Q: What does r2SCAN+rVV10 with HSE06 band edges give for Fm-3m CdF2(111) on Pc Ag2ZnSiS4(010)?
A: The valence band offset of CdF2 with respect to Ag2ZnSiS4 is -2.98 eV and the conduction band offset of CdF2 with respect to Ag2ZnSiS4 is -0.740 eV.

Task: estimate the r2SCAN+rVV10 with HSE06 band edges result for trigonal SiO2 (01-11) on top of tetragonal MnF2 (100).
Answer: valence band offset of SiO2 with respect to MnF2 -2.27 eV and conduction band offset of SiO2 with respect to MnF2 0.781 eV

Task: estimate the r2SCAN+rVV10 result for the rock-salt CdO (100)/olivine-type Ca2GeO4 (100) interface.
Answer: work of separation 1.07 J m⁻², minimum distance across the interface d_min 2.16 Å and interface dipole barrier 1.47 eV

Q: What does r2SCAN give for Hf(CN2)2 (space group Pbcn)?
A: The ρ_calc is 3.79 g/cm^3, the decomposition energy (negative if stable) is 24 meV atom⁻¹ and the cohesive energy of the solid is 6.46 eV per atom.

Task: estimate the r2SCAN+rVV10 with HSE06 band edges result for a trigonal NiTe2 (0001) contact to tetragonal SnO2 (110), coincidence cell 2 (remark: this method failed a lab check: a barrier's change between two metals on one substrate).
Answer: electron injection barrier -0.323 eV and hole injection barrier 3.18 eV

Task: estimate the r2SCAN+rVV10 result for the trigonal Sc2C (10-10)/cubic CaO (100) interface, coincidence cell 2.
Answer: minimum distance across the interface d_min 2.06 Å and interface dipole barrier 2.03 eV

Task: estimate the r2SCAN+rVV10 result for the fcc Pt (100)/tetragonal SmSF (001) interface.
Answer: minimum distance across the interface d_min 2.39 Å and interface dipole barrier 0.765 eV

Task: estimate the r2SCAN+rVV10 result for the rhombohedral AlF3 (01-12)/rutile CoF2 (100) interface.
Answer: work of separation 1.33 J m⁻², minimum distance across the interface d_min 1.82 Å and interface dipole barrier 2.01 eV

Q: What does r2SCAN+rVV10 with HSE06 band edges give for Fm-3m Co2FeAl(110) on P-4m2 InGaAs2(112) [zincblende (110)] (remark: this method failed a lab check: a barrier's change between two metals on one substrate)?
A: The electron injection barrier is -0.288 eV and the hole injection barrier is 0.848 eV.

Task: estimate the r2SCAN+rVV10 result for Fm-3m NaBr(110) on I-42d AgInSe2(110).
Answer: work of separation 0.535 J m⁻², minimum distance across the interface d_min 2.73 Å and interface dipole barrier -0.876 eV

Task: estimate the r2SCAN result for Lu on CdSe(0001).
Answer: interface energy per unit area -2.78 J m⁻²

Task: estimate the r2SCAN result for a film of BaGe on Si (111).
Answer: interface energy per unit area 0.475 J m⁻²

Q: What does r2SCAN+rVV10 with HSE06 band edges give for the PtTe2 monolayer/Sb (01-12) interface (remark: this method failed a lab check: a barrier's change between two contacts, against spectra)?
A: The electron injection barrier is 0.544 eV and the hole injection barrier is 0.107 eV.

Task: estimate the r2SCAN result for Ir4Zn2GaAl (space group P4/mmm).
Answer: ρ_calc 15.28 g/cm^3, decomposition energy (negative if stable) 5 meV atom⁻¹, cohesive energy of the solid 5.27 eV per atom and density of states at the Fermi level 0.21 per eV per atom

Q: What does r2SCAN give for monoclinic AlN5Na2OSi3 (space group Pc)?
A: The bulk modulus K is 176 GPa.

Q: What does LDA give for cubic Ga3Y (space group Pm-3m)?
A: The formation enthalpy is -0.58 eV per atom.